First-principles data

We ran r2SCAN on HSE06 geometries on Tc on Ga's site in wurtzite GaN (P63mc) (charge +1, spin 1/2, about Cs symmetry, nucleus: Ga with 4 N at 1.93 to 1.99 Å, 3.21 Å from the atom with the most spin, mean of 2 alike) and found that its e²qQ/h for ⁶⁹Ga is 15.6 MHz and its spin-up minus spin-down electron count in the atom's Voronoi cell is 0.011 electrons.
We ran HSE on Rh_{Ga} in monoclinic gallium(III) oxide (charge +2, spin 1, on the Ga site with 6 O at a mean 2.00 Å, about Cs symmetry, nucleus: Ga with 4 O at 1.81 to 1.91 Å, 3.38 Å from the atom with the most spin, mean of 2 alike) and found that its e²qQ/h for ⁶⁹Ga is 30.9 MHz, its quadrupole asymmetry parameter is 0.81, its spin-up minus spin-down electron count in the atom's Voronoi cell is 0.001 electrons, its net s-electron spin within the atom's projector augmented-wave sphere is -0.001 electrons and its d contribution to the site's PAW-sphere spin magnetisation is 0.003 electrons.